{"formula": "water-solvated [Cu(CHO2)(H2O)2] complex", "case": "distorted T-shaped, singlet, ligand bound by 1 carboxyl O; ligand, in any protonation state: formate", "xc": "B3LYP-D4/C-PCM with no outer waters", "r(Cu–O_carboxyl) [Å]": 1.921, "min. Cu–water bond length [Å]": 1.967, "maximum Cu–O(water) bond length [Å]": 2.372}